According to hybrid DFT (HSE06), Cu on Ga's site in wurtzite GaN (P63mc) (net spin 2 μB at charge 0 and 1 μB at charge -1) has a configuration-coordinate difference ΔQ between the q = 0 and q = -1 equilibrium geometries of 1.22 amu^½ Å and a largest atom displacement on changing charge state, 0/-1 of 0.09 Å.

According to hybrid DFT (HSE06), the vacancy–vacancy complex (V_Si–V_N) in β-Si3N4 (N site type: 3 × Si at mean 1.73 Å, spin polarization 1 μB at q = -2 and 0 μB at q = -3) (remark: one charge is never the lowest (negative U)) has a configuration-coordinate difference ΔQ between the q = -2 and q = -3 equilibrium geometries of 1.36 amu^½ Å and a largest atom displacement on changing charge state, -2/-3 of 0.16 Å.

According to hybrid DFT (HSE06), N vacancy close to the Si(111)/Si3N4 interface (5.1 Å deep in the a-Si3N4 layer measured from interface 2, bonded to 3 Si) (remark: one site in one model; one charge is only metastable; not converged with the cell's size; this method missed its lab check; includes rebonding) has a configuration-coordinate difference ΔQ between the +1 and 0 charge states of 6.4 amu^½ Å.

At the DFT (r2SCAN) level, B replacing Si in quartz (SiO2) (P3_221, #154) (spin magnetic moments of 2 and 1 μB in charge states +1 and 0, respectively, metastable in charge state +1) (remark: the same atoms are lower as another defect; one charge would lose its carrier to a band) shows a configuration-coordinate difference ΔQ between the q = +1 and q = 0 equilibrium geometries of 4.65 amu^½ Å and a largest atom displacement on changing charge state, +1/0 of 0.65 Å.